Within r²SCAN ΔSCF, an O atom (neighbours Ga at 1.83 Å (which has 5 O), Zn at 1.83 Å (4 O), Ga at 1.92 Å (3 O); 2.42 Å from the defect) at an O vacancy holding one H (charge -1; as H on metal; the missing O was bonded to 2 Ga and 1 Zn; nearest metals Ga at 1.5 Å, Ga at 1.5 Å, Zn at 2.1 Å, Zn at 3.5 Å and Zn at 3.6 Å) in non-crystalline In–Ga–Zn oxide with [In]:[Ga]:[Zn] = 1:4:1 (remark: not checked against measurements; a learned potential made the glass; metals trap two of the electrons, and in HSE06 such forms are almost never as stable as charge +1; without the cell's charged background, about 0.2 eV higher per unit of positive charge) is found to have a core-level O 1s binding-energy shift (relative to its element's mean in the defect-free film) of -0.51 eV.

A Si atom (bonded to 4 Si at 2.34 to 2.63 Å; 2.1 Å from the defect's centre; 3.5 Å into the Si0.75Ge0.25 from the interface) at a Ge vacancy (charge 0; 2.1 Å into the Si0.75Ge0.25 from the interface) in a stack of SiO₂/Si₀.₇₅Ge₀.₂₅(001) strained to Si was studied in HSE06 ΔSCF (remark: atoms' shifts narrowly missed their lab check; one small model of the interface; the alloy is an ordered stand-in; the frozen core made Si's shifts 12% too large in test molecules), where its core-level Si 2p binding-energy shift (relative to the same atom without the defect) equals -0.45 eV.

An N atom (bonded to 3 Ga at 1.90 to 1.92 Å and 1 Hf at 2.61 Å; 0.0 Å from the defect's centre; 0.9 Å into the GaN from the interface at the N face (000-1) of GaN) at an N dangling bond (backed by three Ga) (charge -1; 0.9 Å into the GaN from the interface at the N face (000-1) of GaN) in a stack of HfO₂/GaN(0001) interface was studied in PBEsol ΔSCF on HSE06 geometries (remark: atoms' shifts narrowly missed their lab check; one small model of the interface), where its core-level N 1s binding-energy shift (relative to the same atom without the defect) equals -1.68 eV, its initial-state part of the N 1s shift (relative to the same atom without the defect) equals -1.20 eV and its final-state (screening) part of the N 1s shift (relative to the same atom without the defect) equals -0.48 eV.

A surface In atom (bonded to 5 O, and to 2 O of the adsorbate; 1.5 Å below the adsorbate-free surface's top heavy atom) beside reacted hexafluoroacetylacetone (enol) (split into C5HF6O2 (on In) and H (on O)) on In₂O₃(111) (bixbyite, fluorinated, bridging F at 3.4 nm⁻²) (coverage 0.56 × 10¹⁴ cm⁻²) was studied in HSE06 ΔSCF on r²SCAN+rVV10 geometries (remark: its lab check passed, but had no case like this; other products may be lower), where its core-level In 3d5/2 binding-energy shift (relative to the substrate's own line) equals 0.79 eV.

Within r²SCAN+rVV10//rev-vdW-DF2, the Langmuir–Hinshelwood step RuF* + H* → Ru* + HF* on the Al/Ru-terminated (110) face of RuAl (remark: the same calculation in rev-vdW-DF2 missed its lab check; the saddle is only one stage's, and another may be higher; DFT didn't follow the whole path; the slab's lower magnetic state isn't used) is found to have an activation barrier from the separately adsorbed reactants of 1.81 eV.

The C_N-V_N associate in sinoite (disilicon dinitride oxide) (charge-state-specific ground-state geometry) was studied in DFT-r2SCAN (remark: the supercell may bias an open shell's anisotropy; not checked against measurements), where its lowest principal value of the elastic dipole (positive if it expands the crystal) (charge -1, Fermi level at the valence band top) equals -9.8 eV, its middle principal value of the elastic dipole (positive if it expands the crystal) (charge -1, Fermi level at the valence band top) equals 4.6 eV and its highest principal value of the elastic dipole (positive if it expands the crystal) (charge -1, Fermi level at the valence band top) equals 16.4 eV.

Within r²SCAN on r²SCAN+rVV10 geometries, a free-standing (111) slab of polar orthorhombic (Pca21) Hf₀.₅Zr₀.₅O₂ with 5 cation layers (P along c, Hf and Zr ordered on alternate planes, 2 NH substituted for as many O per 45 Å² on each face) (remark: not checked against measurements; sensitive to the arrangement of H) is found to have a vacuum level at the polarization's positive face minus that at its negative face of -1.32 eV.

SiH₂Cl₂ adsorbate on a clean TiO₂(001) substrate (anatase phase) (intact molecule, surface coverage 0.78 nm^-2) was studied in r²SCAN+rVV10 (remark: not checked against measurements; partly dissociated, with a bond stretched by over 18%; the real surface's reconstruction is left out; the surface is metastable, as it has a lower form; at best metastable, as a reacted form is lower in r2SCAN+rVV10), where its adsorption energy (negative if bound) equals -2.00 eV.

The Mn_In defect in ordered In₀.₅Al₀.₅P in P-4m2 was studied in DFT-r2SCAN, where its unpaired electrons (charge +1) equals 3, its unpaired electrons (charge 0) equals 4, its unpaired electrons (charge -1) equals 5, its local moment on the Mn atom (charge +1, in its PAW sphere) equals 3.61 μB, its local moment on the Mn atom (charge 0, in its PAW sphere) equals 3.87 μB and its local moment on the Mn atom (charge -1, in its PAW sphere) equals 4.21 μB.

Within ωB97M-V/SMD//B3LYP-D4 with no outer waters, [WO(C₇H₄O₃)(OH)₂(H₂O)] in aqueous solution (distorted octahedral, singlet, ligand bound by 1 carboxyl O and 1 phenolic O; ligand, in any protonation state: salicylate) is found to have a Wiberg bond order from W to the ligand's phenolic O of 0.73, a Wiberg bond order from W to the ligand's carboxyl O of 0.57, a Wiberg bond order from W to oxo of 1.82, a Wiberg bond order from W to hydroxide of 0.90 and a Wiberg bond order from W to water of 0.19.

the second intermediate in the aqueous oxidation of the Ge-Si bond of Ge(SiH3)F2-SiH3 (a cluster model of SiGe) by HO2⁻ (3 further explicit waters, etchant at 1 mol/L, multistep oxidation; at this point: with the bond whole) was studied in ωB97M-V/SMD//B3LYP-D4, where its Ge-Si Wiberg bond order (bond to the leaving group) equals 0.41, its intrinsic atomic orbital charge on the central Ge equals 0.71 e and its intrinsic atomic orbital charge on the leaving Si equals 0.83 e.

Zr-doped Σ11 (113)[1-10] symmetric tilt grain boundary in bcc Mo (solute swapped for a Mo atom 1.3 Å from the plane of the boundary, one per 0.99 nm² of boundary area) was studied in DFT-r2SCAN (remark: this method missed its lab check), where its segregation energy from a substitutional site in bulk Mo (negative if bound) equals -0.31 eV.

The Ir_Si defect in 4H-carborundum in P6₃mc (4H polytype, charge -2, spin 3/2, on the hexagonal site of Si, about C3v symmetry, nucleus: Ir with 4 C at 2.06 to 2.08 Å, part of the defect and with the most spin) was studied in DD-PBE0 on HSE06 geometries (remark: transition-metal guests' couplings missed their lab check; much of the isotropic part may be the PAW potential's error; the PAW potential made test molecules' isotropic parts too large; the orbital term is left out, and may be large; the isotropic part lacks core polarization), where its isotropic ¹⁹³Ir hyperfine coupling a equals -26.0 MHz.

Within LAK on r²SCAN geometries, an In atom (with a share of the trapped electrons; neighbours O at 2.16, 2.19 and 2.21 Å; nearest metal Zn at 2.59 Å; 1.94 Å from the defect) at an O vacancy with one H 3.5 Å away (charge -1; as H on metal; the missing O was bonded to 1 In, 1 Ga and 1 Zn; the metals nearest to the vacant site are Zn at 1.7 Å, In at 1.9 Å, In at 2.4 Å, Zn at 3.3 Å and In at 3.4 Å) in non-crystalline In–Ga–Zn oxide with [In]:[Ga]:[Zn] = 2:1:2 (remark: such values missed their lab check, which had only other elements; a learned potential made the glass; it may ionize in a larger cell; metals trap two of the electrons, and in HSE06 such forms are almost never as stable as charge +1) is found to have a quadrupole coupling C_Q of ¹¹⁵In of -262 MHz and a field-gradient asymmetry η of 0.20.

the •Ge≡Ge3 defect near the HfO₂/Ge(001) interface (0.6 Å into the Ge from interface 1, the upper (001) face of Ge against HfO2, total charge 0, reaction: Ge• + HCl → Ge-Cl + H) was studied in DFT-r2SCAN (remark: one path at one site in one model; the released atom ends up bonded, not free; an end point may not be fully relaxed; more than one step, with one saddle converged; the path dips below its start; only H's modes are counted, with one too many at the saddle; not checked against measurements), where its zero-point correction to the forward barrier (with hydrogen) equals 0.001 eV, its zero-point correction to the forward barrier (with deuterium) equals 0.001 eV, its zero-point correction to the reverse barrier (with hydrogen) equals -0.004 eV, its zero-point correction to the reverse barrier (with deuterium) equals -0.003 eV, its zero-point correction to the reaction energy (with hydrogen) equals 0.005 eV and its zero-point correction to the reaction energy (with deuterium) equals 0.004 eV.

The etch step (*O)3Si(OCH3) + HF(g) → (*O)3SiF + CH3OH(g) (HF replacing OCH3) on α-cristobalite SiO₂(101) with 4.9 OCH₃ per nm² (1.63 nm² slab model) was studied in HSE06-D3(BJ)//r²SCAN+rVV10 (remark: not checked against measurements), where its adsorption energy before reaction (negative if bound) equals -0.45 eV, its reaction energy (from the separated reactants to the separated products) equals -0.25 eV, its reaction energy (from the separated reactants to the adsorbed products, before desorption) equals -0.62 eV and its desorption energy of the gaseous product equals 0.37 eV.

An ordered monolayer of the carboxylic acid C7H6O2 (R-COOH → RCOO* + H*, R = phenyl, H* on a surface anion) on bare tetragonal SrTiO3(001), TiO2-ended (areal density 3.3 nm⁻², 1-molecule supercell) was studied in optB88-vdW on rev-vdW-DF2 geometries (remark: not checked against measurements), where its reaction energy per molecule (from the uncoated surface and the gas, negative if favourable) equals -2.69 eV.

N on O's site next to Si on Hf's site in HfSiO4 in I41/amd (charge -2, spin 1/2, about C1 symmetry, nucleus: O with 1 Si at 1.60 Å and 1 Hf at 2.11 Å, 2.5 Å from the atom with the most spin) was studied in r²SCAN on HSE06 geometries (remark: in a test radical the isotropic part was over 25% off the all-electron value), where its isotropic ¹⁷O hyperfine coupling a equals -75.8 MHz and its axial ¹⁷O hyperfine coupling b (A∥ = a + 2b) equals -5.55 MHz.

Within ωB97M-V/C-PCM//B3LYP-D4, Si–N bond cleavage in the silicon nitride cluster model SiH(OH)₂-NHSiH₃ by F⁻ with NH₄⁺ in aqueous solution (1 M pre-complexed etchant, +3 explicit H2O, associative route) (remark: this method missed its lab check) is found to have a Gibbs energy of the product complex relative to the separated reactants (25 °C) of -3.9 kJ/mol.

the reaction 7 Al(CH3CH(CH2)CH3)3(g) + 2 Ni(CH2CHCH2)2(g) → Ni2Al3(s) + 4 Al(CH3CH(CH2)CH3)2(CH2CHCH2)(g) + 13 CH3C(CH2)CH3(g) + 13/2 H2(g) was studied in rev-vdW-DF2 (remark: this method missed its lab check, putting depositions too far uphill), where its electronic reaction energy equals 4.35 eV, its reaction free energy with each gas at 1 bar (200 °C) equals -7.59 eV, its reaction free energy with each gas at 1 bar (300 °C) equals -9.71 eV and its reaction free energy with each gas at 1 bar (400 °C) equals -11.85 eV.

The Ir_Al defect in aluminium nitride (N↑ − N↓ equivalent to 1 μB at q = -3 and 0 μB at q = -4) was studied in HISS + one-dimensional multiphonon theory with HSE06 coupling (remark: an unsure charge correction; the repulsion is overstated; such values missed their lab check badly, and real capture can be far faster), where its direct multiphonon capture cross-section at 300 K (electron capture at charge -3) equals 1.1e-21 cm².

Within optB88-vdW//rev-vdW-DF2, MeCpH adsorbed on Si-terminated ZrSi2(021) (axes c < a < b) (MeCpH: 1-methylcyclopentadiene) (remark: the same calculation in rev-vdW-DF2 missed its lab check) is found to have an adsorption energy (negative if bound) of -1.47 eV and a formation energy (against CH4(g) and H2(g)) of 4.98 eV.

The 24 In atoms in indium gallium oxide (amorphous, 1 In per 2 Ga) (defect-free quenched configuration #8) was studied in HSE06 on r²SCAN geometries (remark: such values missed their lab check, which had only other elements; a learned potential made the glass), where its mean size of the quadrupole coupling C_Q of ¹¹⁵In (over all) equals 220 MHz, its mean size of the quadrupole coupling C_Q of ¹¹⁵In (over the 14 bonded to 5 O) equals 192 MHz and its mean size of the quadrupole coupling C_Q of ¹¹⁵In (over the 9 bonded to 6 O) equals 255 MHz.

Within binary-encounter-Bethe (BEB) theory on G0W0 levels//ωB97X-D3(BJ), gaseous Ir(MeCp)(cod) (name: (1,5-cyclooctadiene)(methylcyclopentadienyl)iridium) (remark: not checked against measurements) is found to have an electron-impact ionization rate coefficient (Maxwellian electrons, kT = 2 eV) of 2.7e-15 m³/s, an electron-impact ionization rate coefficient (Maxwellian electrons, kT = 3 eV) of 1.6e-14 m³/s, an electron-impact ionization rate coefficient (Maxwellian electrons, kT = 5 eV) of 8.2e-14 m³/s and an electron-impact ionization rate coefficient (Maxwellian electrons, kT = 10 eV) of 3.6e-13 m³/s.

Within ωB97M-V//ωB97X-D3(BJ), the gas-phase dissociative ionization e⁻ + Si(NH2)(NMe2)2 → Si(NH2)(NMe2) + NMe2⁺ (rearranged) + 2 e⁻ (remark: not checked against measurements) is found to have a thermochemical threshold energy at 0 K of 7.47 eV.

Within r²SCAN on HSE06 geometries, the N_O-Na_Mg associate in magnesium monoxide (charge 0, spin 1, about C2v symmetry, nucleus: Na with 5 O at 2.15 to 2.22 Å and 1 N at 2.24 Å, part of the defect, 2.24 Å from the atom with the most spin) (remark: the isotropic part lacks core polarization) is found to have an isotropic ²³Na hyperfine coupling a of 0.14 MHz and an axial ²³Na hyperfine coupling b (A∥ = a + 2b) of 4.51 MHz.

Within RPBE//r²SCAN+rVV10, the etch step HF(g) → F (on 1 La) + H (on 1 OH), with the surface's La-O parted (HF splitting its H-F bond, starting over La and O) on hydroxylated hexagonal La2O3(0001), with 10.0 OH per nm² (1.20 nm² slab model) (remark: not checked against measurements; the surface has many forms, and lower ones may exist; the surface is metastable, as it has a lower form) is found to have an adsorption energy before reaction (negative if bound) of -0.44 eV and a reaction energy (from the separated reactants to the product) of -0.76 eV.

Within a mean-field microkinetic model on optB88-vdW//rev-vdW-DF2 (worse than guessing on published processes), thermal ALD of Ru on Ru(0001) from Ru(acac)2(CO)2, then AlH3(N(CH3)3) (doses: 10 Pa for 2 s then 100 Pa for 10 s, with 5 s purges, acac: acetylacetonate) (remark: this model missed its lab check; the model has no sink for the precursor's carbon, so any that stays limits growth; the cycles deposit an excess of the co-reactant's metal, with solid Al2O3 favoured; the co-reactant alone keeps depositing its own metal) is found to have a net Ru growth per cycle (100 °C) of 0.00 atoms/nm².

thermal Co ALD on Co(0001) with Co(iPr-amd)2 as the precursor and CH₃CH(CH₃)OH as the co-reactant (doses: 10 Pa for 2 s then 100 Pa for 10 s, with 5 s purges, iPr-amd: N,N'-diisopropylacetamidinate) was studied in a mean-field microkinetic model on RPBE//rev-vdW-DF2 (worse than guessing on published processes) (remark: this model missed its lab check; the precursor already loosens a ligand as it lands; the model has no sink for the precursor's carbon, so any that stays limits growth; the precursor may be bound too weakly, as this method favours another spin; saturation is unsure, as dense layers rebuild the surface; no growth of Co; that may be false, as this functional puts deposition too far uphill), where its net Co growth per cycle (100 °C) equals 0.00 atoms/nm², its net Co growth per cycle (200 °C) equals 0.00 atoms/nm², its net Co growth per cycle (300 °C) equals 0.00 atoms/nm² and its net Co growth per cycle (400 °C) equals 0.00 atoms/nm².

An N atom (bonded to 3 Ga at 1.86 to 2.02 Å and 1 Al at 1.91 Å; 3.2 Å from the defect's centre; 6.0 Å into the Al0.25Ga0.75N from the interface at the Ga face (0001) of GaN) at an N vacancy (charge +3; 6.1 Å into the Al0.25Ga0.75N from the interface at the Ga face (0001) of GaN) in a stack of commensurately strained Al₀.₂₅Ga₀.₇₅N on (0001) GaN was studied in HSE06 ΔSCF (remark: atoms' shifts narrowly missed their lab check; one small model of the interface; the alloy is an ordered stand-in), where its core-level N 1s binding-energy shift (relative to the same atom without the defect) equals 1.33 eV.

The Zn_Ag-V_Ag associate in metallic silver (in the lowest-energy configuration along its migration path) was studied in DFT-PBEsol (remark: a rival form or path lies close; this method missed its lab check), where its lowest principal value of the elastic dipole (positive if it expands the crystal) equals -6.1 eV, its middle principal value of the elastic dipole (positive if it expands the crystal) equals -6.0 eV and its highest principal value of the elastic dipole (positive if it expands the crystal) equals -6.0 eV.

Within RPBE, Ti at the Σ11 (332)[1-10] symmetric tilt grain boundary of fcc Al (1.12 nm² per solute atom) (remark: only its sign in r2SCAN was checked against measurements; may depend on the cell's size) is found to have a Rice-Wang change in the work of separation per solute atom (negative if embrittling) (solute at its most stable site on either fracture surface) of 0.16 eV.